Simulation summary

formula; space group; functional; result
LiBe(CO3)F; #159; HSE; formation energy per atom -2.32 eV atom⁻¹
BaMoO3(SeO3); P3m1; r2SCAN+U; average volume per atom 15.8 Å3/atom
Li5ON; R-3m; r²SCAN; "ρ 1.85 g/cc; energy relative to competing phases 28 meV atom⁻¹; atomisation energy per atom 3.29 eV atom⁻¹"
KTlHgF6; #174; r²SCAN; average volume per atom 13.3 Å3/atom
CaHgO2; #166; an optimally tuned hybrid (PBE-based); "optimally tuned α_SR 24.9 %; mean-square spread of the Wannier orbital chosen for optimal tuning 1.03 Å²"
Cs2TiTe3; #63; r2SCAN+rVV10; formation energy per atom -1.15 eV atom⁻¹
BaSnTeO6; #149; GGA-PBE; "ρ 5.39 g/cc; energy relative to competing phases -42 meV atom⁻¹; atomisation energy per atom 4.67 eV atom⁻¹"
Cs2TlAlF6; #225; HSE; "calculated minimum direct energy gap 7.05 eV; ρ 5.32 g/cc; energy relative to competing phases -14 meV atom⁻¹"
TiNb2; #123; GGA-PBE; "ρ 7.29 g/cc; energy relative to competing phases 50 meV atom⁻¹; atomisation energy per atom 6.37 eV atom⁻¹; N(E_F) 1.85 per eV per atom"
LiCo2BS4; #82; r²SCAN; calculated bandgap energy 0.79 eV
KOsO3; #227; r²SCAN; "highest magnetic moment on any atom 1.09 Bohr magnetons; saturation magnetization 0.00 T; energy advantage of parallel spin alignment over the best alternative arrangement -207.5 meV per magnetic atom"
CsMg4Bi3; P4/mmm; HSEsol; average volume per atom 32.8 Å3/atom